First-principles data

With PET-OMat-S (machine-learned potential), we obtain for B2CoMn [No. 119] a formation energy from the elements of -0.44 eV per atom.
Calculations on O6Pb2TiZr [No. 123] with SevenNet-l3i5 (machine-learned potential) yield a formation energy from the elements of -2.32 eV per atom.